Within transition-state theory on RPBE//r2SCAN+rVV10, the reaction O-WF5* + Si2H6 → O-WHF4* + SiH2(SiH3)F (ligand swap with a co-reactant; following O-H* + WF6 → O-WF5* + HF; the grafted W is bonded to one O of the surface) on hydroxylated α-cristobalite SiO₂(101) with 4.9 single silanols per nm² (1.63 nm² cell) (remark: not checked against measurements) is found to have a base-10 logarithm of the per-site rate (s⁻¹, per free site) of barrier crossing from the gas at 1 Torr and 100 °C of -21.3, a base-10 logarithm of the per-site rate (s⁻¹, per free site) of barrier crossing from the gas at 1 Torr and 200 °C of -16.7, a base-10 logarithm of the per-site rate (s⁻¹, per free site) of barrier crossing from the gas at 1 Torr and 300 °C of -13.6 and a base-10 logarithm of the per-site rate (s⁻¹, per free site) of barrier crossing from the gas at 1 Torr and 400 °C of -11.5.
Within transition-state theory on ωB97M-V//r2SCAN+rVV10, the reaction Si3H8(g) + H* → SiH3* + Si2H6(g) (exchange with a surface group; the molecule's Si atom gives one of its own H atoms to the leaving group, and takes the surface's) at a surface Si atom on hydrogen-covered silicon (001)-2×1 surface with its in-plane lattice parameter changed by −1.5% (2.29 nm² cell) (remark: not checked against measurements; a higher saddle may lie on the way) is found to have a base-10 logarithm of the per-site rate (s⁻¹, per free site) of barrier crossing from the gas at 1 Torr and 400 °C of -9.9, a base-10 logarithm of the per-site rate (s⁻¹, per free site) of barrier crossing from the gas at 1 Torr and 600 °C of -7.2, a base-10 logarithm of the per-site rate (s⁻¹, per free site) of barrier crossing from the gas at 1 Torr and 800 °C of -5.5, a base-10 logarithm of the per-site rate (s⁻¹, per free site) of barrier crossing from the gas at 1 Torr and 1000 °C of -4.3, a log10 of the surface reaction rate constant in s⁻¹, starting from the adsorbed state, at 400 °C of -2.0 and a log10 of the surface reaction rate constant in s⁻¹, starting from the adsorbed state, at 600 °C of 1.5.
Within transition-state theory on r2SCAN+rVV10, the reaction Ge2H6(g) → Ge2H5* + H* (dissociative adsorption) at the two atoms of one dimer (bare Ge and bare Ge) on clean Si(001)-2x1 (2.36 nm² cell) (remark: this method missed its lab check on barriers; a barrierless path may exist) is found to have a base-10 logarithm of the per-site rate (s⁻¹, per free site) of barrier crossing from the gas at 1 Torr and 400 °C of 2.1, a base-10 logarithm of the per-site rate (s⁻¹, per free site) of barrier crossing from the gas at 1 Torr and 600 °C of 1.9, a base-10 logarithm of the per-site rate (s⁻¹, per free site) of barrier crossing from the gas at 1 Torr and 800 °C of 1.9, a base-10 logarithm of the per-site rate (s⁻¹, per free site) of barrier crossing from the gas at 1 Torr and 1000 °C of 1.9, a log10 of the surface reaction rate constant in s⁻¹, starting from the adsorbed state, at 400 °C of 8.1 and a log10 of the surface reaction rate constant in s⁻¹, starting from the adsorbed state, at 600 °C of 9.0.
Within transition-state theory on rev-vdW-DF2//r2SCAN+rVV10, the etch step (*Ge)2GeF2 + HF(g) → (*Ge)GeF3 + *GeH (HF breaking the Ge-Ge back bond; once the site has reacted with 1 HF) on germanium (100) surface in the 2×1 reconstruction with one hydrogen atom at each end of every dimer (1.28 nm² cell) (remark: r2SCAN+rVV10 missed its lab check on barriers) is found to have a log10 reaction rate (s⁻¹ per free site, from gas, 1 Torr, 25 °C) of -18.1, a log10 reaction rate (s⁻¹ per free site, from gas, 1 Torr, 250 °C) of -9.0, a log10 reaction rate (s⁻¹ per free site, from gas, 1 Torr, 600 °C) of -4.0, a log10 k (k in s⁻¹, reaction from the adsorbed state, 25 °C) of -15.3, a log10 k (k in s⁻¹, reaction from the adsorbed state, 250 °C) of -3.3 and a log10 k (k in s⁻¹, reaction from the adsorbed state, 600 °C) of 3.2.